Simulation summary

crystal; system; method; remark; result
low quartz (silicon(IV) oxide); P incorporated on the Si sublattice next to a F interstitial, charge +1, spin 1/2, about C1 symmetry, nucleus: O with 2 Si at 1.60 to 1.63 Å, 2.41 Å from the atom with the most spin; hybrid DFT (HSE06); HSE06, which gave the structure, may spread the hole too far; "isotropic ¹⁷O hyperfine coupling a -5.38 MHz; axial ¹⁷O hyperfine coupling b (A∥ = a + 2b) -3.00 MHz; quadrupole coupling eQVzz/h of ¹⁷O -5.23 MHz; field-gradient asymmetry η 0.46; net spin on the atom (in its Voronoi cell) 0.014 electrons; net s spin on the atom (in its PAW sphere) 0.001 electrons"
free-standing α-Al2O3(10-10) slab (corundum, R-3c) with 12 cation layers; 4.8 × 4.8 × 13.0 Å cell setting, +2% equibiaxial strain, adsorbate-free; r2SCAN+rVV10; not checked against measurements; "in-plane stress along the cell's 4.84 Å edge (of the equally strained bulk crystal, positive if tensile) 9.96 GPa; in-plane stress perpendicular to the cell's 4.84 Å edge (of the equally strained bulk crystal, positive if tensile) 10.62 GPa; in-plane shear stress magnitude along the cell's 4.84 Å edge (of the equally strained bulk crystal) 0.00 GPa; surface stress along the cell's 4.84 Å edge (positive if tensile) 0.07 N/m; surface stress perpendicular to the cell's 4.84 Å edge (positive if tensile) -2.35 N/m; magnitude of the shear surface stress along the cell's 4.84 Å edge 0.00 N/m"